Relaxed structures from a DFT study of Zr substituting for Co at the coincidence interface of Si-terminated CoSi2(111) with Ta-terminated WC-type TaN(0001)

They can include metastable forms and reference structures, such as a clean host or a free molecule. Learned potentials proposed many of the starting structures, and made any amorphous part.

A slab (Co34N36Si70Ta48Zr), relaxed in r2SCAN with the first 45 atoms held:
189
Lattice="9.3964 3.255 0 -7.5171 6.51 0 0 0 37.41" pbc="T T F"
N -0.974 2.744 13.722
N -3.788 3.32 13.722
N 6.529 3.841 13.749
N 0.934 4.908 13.749
N -1.882 5.469 13.722
N -4.71 6.039 13.749
N -0.03 0.044 13.817
N 4.682 1.687 13.768
N 1.865 2.205 13.768
N 3.722 4.386 13.768
N 2.799 7.108 13.817
N -0.016 7.635 13.817
Ta -1.312 1.146 15.223
Ta 0.571 3.227 15.17
Ta -2.215 3.844 15.227
Ta -5.002 4.412 15.223
Ta 5.255 4.995 15.17
Ta -0.329 5.974 15.223
Ta -3.073 6.565 15.17
Ta 1.574 0.55 15.258
Ta 6.261 2.263 15.258
Ta 3.423 2.759 15.314
Ta 2.434 5.465 15.258
Ta 1.544 8.184 15.473
Si -0.207 0.553 17.38
Si 5.188 3.728 17.352
Si 1.702 3.803 17.352
Si 3.328 7.006 17.38
Si -0.368 7.228 17.38
Si -4.138 7.257 17.352
Si -2.215 3.844 17.686
Co -0.345 2.753 17.779
Co 7.234 2.831 17.846
Co -5.937 5.933 17.846
Co -2.204 6.009 17.779
Co 1.456 6.023 17.846
Co 5.302 6.026 17.779
Co 3.423 2.759 18.279
Si 1.526 1.652 18.813
Si -0.294 4.922 18.784
Si 7.155 4.897 18.784
Si -4.108 4.968 18.784
Si 3.413 4.956 18.813
Si -2.187 8.18 18.813
Si 1.544 8.184 18.778
Ta 1.543 0.589 6.506
Ta -1.275 1.131 6.505
Ta 6.243 2.217 6.506
Ta 3.423 2.76 6.504
Ta 0.605 3.302 6.502
Ta -2.215 3.845 6.5
Ta -5.035 4.388 6.505
Ta 5.302 4.929 6.502
Ta 2.483 5.473 6.506
Ta -0.335 6.016 6.505
Ta -3.155 6.558 6.502
Ta 1.544 8.185 6.511
N -0.022 0.045 7.985
N 4.677 1.676 7.98
N 1.858 2.216 7.98
N -0.962 2.758 7.977
N -3.782 3.303 7.977
N 6.555 3.844 7.98
N 3.735 4.387 7.98
N 0.918 4.93 7.98
N -1.9 5.473 7.977
N -4.721 6.015 7.98
N 2.795 7.101 7.985
N -0.02 7.643 7.985
Ta 1.543 0.589 9.412
Ta -1.275 1.13 9.409
Ta 6.243 2.216 9.412
Ta 3.423 2.759 9.409
Ta 0.605 3.301 9.405
Ta -2.215 3.844 9.401
Ta -5.036 4.388 9.409
Ta 5.301 4.929 9.405
Ta 2.483 5.473 9.412
Ta -0.334 6.016 9.409
Ta -3.154 6.558 9.405
Ta 1.544 8.184 9.424
N -0.024 0.041 10.88
N 4.678 1.679 10.866
N 1.86 2.213 10.866
N -0.964 2.755 10.858
N -3.784 3.306 10.857
N 6.554 3.842 10.863
N 3.732 4.386 10.866
N 0.92 4.93 10.862
N -1.896 5.473 10.858
N -4.722 6.017 10.863
N 2.793 7.104 10.88
N -0.017 7.643 10.88
Ta 1.541 0.589 12.331
Ta -1.28 1.123 12.32
Ta 6.244 2.214 12.331
Ta 3.423 2.759 12.331
Ta 0.607 3.297 12.304
Ta -2.215 3.844 12.299
Ta -5.038 4.396 12.32
Ta 5.297 4.929 12.304
Ta 2.485 5.475 12.331
Ta -0.325 6.014 12.321
Ta -3.152 6.562 12.304
Ta 1.544 8.184 12.376
Si -0.34 2.746 20.259
Si 7.188 2.764 20.27
Si -5.971 6.008 20.268
Si -2.203 6.014 20.259
Si 1.539 6.019 20.271
Si 5.298 6.024 20.26
Si 3.421 2.762 20.474
Co -4.085 4.934 21.03
Co -0.336 4.918 21.026
Co 7.175 4.932 21.031
Co 1.546 8.189 21.036
Co 1.508 1.653 21.071
Co 3.422 4.972 21.07
Co -2.183 8.164 21.066
Si -2.214 3.843 21.827
Si 1.536 3.846 21.845
Si 5.306 3.85 21.843
Si -4.095 7.092 21.846
Si -0.311 7.081 21.821
Si 3.427 7.131 21.839
Si -0.363 0.582 21.855
Si -0.33 4.92 23.348
Si 1.537 1.673 23.382
Si -4.089 4.932 23.354
Si 3.423 4.935 23.38
Si 7.178 4.928 23.355
Si -2.217 8.183 23.376
Si 1.548 8.199 23.36
Co -2.21 3.837 24.119
Co 1.547 3.837 24.137
Co 5.3 3.843 24.134
Co -4.101 7.1 24.139
Co -0.328 7.094 24.098
Co 3.427 7.112 24.129
Co -0.344 0.604 24.157
Si 7.179 2.749 24.888
Si -0.336 2.77 24.93
Si 3.423 2.756 24.923
Si -5.98 6.019 24.913
Si -2.21 6.012 24.866
Si 1.548 6.014 24.879
Si 5.304 6.016 24.89
Si -2.223 3.847 26.417
Si 1.565 3.833 26.434
Si 5.306 3.837 26.428
Si -4.113 7.095 26.437
Si -0.326 7.082 26.391
Si 3.424 7.098 26.426
Si -0.331 0.624 26.46
Co 3.433 2.745 27.244
Co 7.188 2.73 27.181
Co -5.987 6.004 27.23
Co -2.213 6.016 27.151
Co 1.55 6.001 27.171
Co 5.297 6.014 27.203
Co -0.335 2.827 27.268
Si 7.188 4.933 27.933
Si 1.53 1.67 27.992
Si -4.096 4.93 27.971
Si 3.433 4.912 27.978
Si -2.207 8.182 27.981
Si 1.544 8.165 27.985
Si -0.335 4.995 28.08
Si 7.192 2.755 29.405
Si -2.27 6.048 29.365
Si 1.628 5.996 29.394
Si 3.435 2.722 29.54
Si -5.993 5.965 29.53
Si 5.311 6.014 29.487
Si -0.339 2.889 29.583
Co 7.193 4.894 30.198
Co 1.488 1.63 30.271
Co 3.421 4.916 30.307
Co -4.014 4.953 30.309
Co -2.163 8.106 30.357
Co 1.521 8.055 30.353
Si -0.375 0.529 30.869
Si 5.332 3.834 30.886
Si -4.169 7.115 30.899
Si 3.533 7.1 30.915
Si -2.296 3.67 31.015
Si 1.632 3.692 31.022
Zr -0.351 5.547 31.104
Si -0.314 8.213 31.598

A slab (Co34N36Si70Ta48Zr, net moment 1.9 μB), relaxed in r2SCAN with the first 45 atoms held:
189
Lattice="9.3964 3.255 0 -7.5171 6.51 0 0 0 37.41" pbc="T T F"
N -0.974 2.744 13.722
N -3.788 3.32 13.722
N 6.529 3.841 13.749
N 0.934 4.908 13.749
N -1.882 5.469 13.722
N -4.71 6.039 13.749
N -0.03 0.044 13.817
N 4.682 1.687 13.768
N 1.865 2.205 13.768
N 3.722 4.386 13.768
N 2.799 7.108 13.817
N -0.016 7.635 13.817
Ta -1.312 1.146 15.223
Ta 0.571 3.227 15.17
Ta -2.215 3.844 15.227
Ta -5.002 4.412 15.223
Ta 5.255 4.995 15.17
Ta -0.329 5.974 15.223
Ta -3.073 6.565 15.17
Ta 1.574 0.55 15.258
Ta 6.261 2.263 15.258
Ta 3.423 2.759 15.314
Ta 2.434 5.465 15.258
Ta 1.544 8.184 15.473
Si -0.207 0.553 17.38
Si 5.188 3.728 17.352
Si 1.702 3.803 17.352
Si 3.328 7.006 17.38
Si -0.368 7.228 17.38
Si -4.138 7.257 17.352
Si -2.215 3.844 17.686
Co -0.345 2.753 17.779
Co 7.234 2.831 17.846
Co -5.937 5.933 17.846
Co -2.204 6.009 17.779
Co 1.456 6.023 17.846
Co 5.302 6.026 17.779
Co 3.423 2.759 18.279
Si 1.526 1.652 18.813
Si -0.294 4.922 18.784
Si 7.155 4.897 18.784
Si -4.108 4.968 18.784
Si 3.413 4.956 18.813
Si -2.187 8.18 18.813
Si 1.544 8.184 18.778
Zr -0.645 4.392 4.293
Ta 1.548 0.587 6.496
Ta -1.275 1.134 6.481
Ta 6.245 2.222 6.497
Ta 3.427 2.755 6.494
Ta 0.628 3.282 6.531
Ta -2.243 3.834 6.528
Ta -5.04 4.385 6.495
Ta 5.296 4.928 6.493
Ta 2.48 5.472 6.483
Ta -0.329 6.046 6.534
Ta -3.152 6.555 6.479
Ta 1.544 8.19 6.501
N -0.021 0.045 7.975
N 4.677 1.677 7.97
N 1.876 2.2 7.991
N -0.963 2.754 7.977
N 6.554 3.844 7.97
N 3.736 4.386 7.97
N 0.922 4.931 7.98
N -1.904 5.476 7.977
N -4.723 6.014 7.97
N 5.591 6.55 7.987
N 2.795 7.102 7.974
N -0.015 7.667 7.995
Ta 1.544 0.587 9.412
Ta -1.275 1.131 9.405
Ta 6.243 2.219 9.412
Ta 3.425 2.758 9.409
Ta 0.606 3.3 9.412
Ta -2.217 3.844 9.408
Ta -5.038 4.388 9.408
Ta 5.299 4.928 9.404
Ta 2.482 5.473 9.408
Ta -0.333 6.018 9.417
Ta -3.153 6.557 9.401
Ta 1.545 8.187 9.423
N -0.024 0.042 10.879
N 4.678 1.678 10.865
N 1.861 2.212 10.868
N -0.964 2.754 10.859
N -3.786 3.305 10.859
N 6.555 3.842 10.861
N 3.731 4.386 10.865
N 0.921 4.93 10.864
N -1.897 5.473 10.859
N -4.722 6.016 10.861
N 2.792 7.103 10.879
N -0.016 7.645 10.882
Ta 1.541 0.589 12.331
Ta -1.28 1.123 12.32
Ta 6.244 2.214 12.331
Ta 3.423 2.759 12.331
Ta 0.608 3.297 12.305
Ta -2.215 3.844 12.3
Ta -5.039 4.396 12.32
Ta 5.297 4.929 12.304
Ta 2.485 5.475 12.33
Ta -0.325 6.014 12.322
Ta -3.152 6.562 12.303
Ta 1.544 8.184 12.375
Si -0.339 2.749 20.259
Si 7.189 2.762 20.269
Si -5.972 6.006 20.269
Si -2.203 6.014 20.259
Si 1.538 6.018 20.268
Si 5.298 6.024 20.26
Si 3.424 2.76 20.471
Co -4.086 4.933 21.032
Co -0.336 4.92 21.028
Co 7.178 4.934 21.031
Co 1.545 8.184 21.038
Co 1.509 1.653 21.071
Co 3.423 4.972 21.07
Co -2.179 8.162 21.069
Si -0.361 0.578 21.847
Si -2.213 3.843 21.831
Si 1.537 3.847 21.842
Si 5.309 3.849 21.84
Si -4.093 7.09 21.847
Si -0.311 7.08 21.841
Si 3.428 7.129 21.848
Si -0.332 4.926 23.349
Si 1.548 1.673 23.381
Si -4.091 4.927 23.357
Si 3.427 4.934 23.377
Si 7.182 4.932 23.352
Si -2.205 8.182 23.377
Si 1.544 8.188 23.363
Co -0.339 0.595 24.14
Co -2.211 3.842 24.123
Co 1.547 3.846 24.13
Co 5.307 3.844 24.125
Co -4.086 7.093 24.139
Co -0.328 7.091 24.131
Co 3.422 7.106 24.142
Si -0.333 2.761 24.897
Si 3.426 2.756 24.892
Si 7.183 2.755 24.887
Si -5.973 6.018 24.891
Si -2.21 6.008 24.897
Si 1.548 6.013 24.902
Si 5.304 6.015 24.883
Si -0.332 0.603 26.446
Si -2.219 3.844 26.418
Si 1.553 3.833 26.419
Si 5.307 3.841 26.428
Si -4.073 7.089 26.443
Si -0.321 7.101 26.422
Si 3.414 7.091 26.446
Co -0.337 2.781 27.212
Co 3.427 2.756 27.193
Co 7.187 2.752 27.189
Co -5.969 6.014 27.187
Co -2.181 6.005 27.214
Co 1.534 5.991 27.216
Co 5.308 6.013 27.187
Si 1.546 1.664 27.964
Si -4.093 4.935 27.957
Si -0.327 4.924 27.982
Si 3.439 4.924 27.966
Si 7.183 4.916 27.959
Si -2.214 8.188 27.964
Si 1.559 8.18 27.962
Si 3.44 2.747 29.484
Si -0.341 2.801 29.498
Si 7.191 2.767 29.484
Si -5.966 6.011 29.49
Si -2.164 6.005 29.495
Si 1.521 5.976 29.498
Si 5.296 6.005 29.483
Co 1.487 1.689 30.257
Co 3.405 4.942 30.261
Co 7.214 4.938 30.252
Co -4.036 4.97 30.25
Co 1.566 8.115 30.255
Co -2.208 8.15 30.259
Si -0.339 0.512 30.889
Si -2.313 3.78 30.907
Si 1.657 3.775 30.916
Si 5.309 3.841 30.898
Si -4.146 7.141 30.892
Si 3.5 7.126 30.891
Si -0.325 7.218 30.915
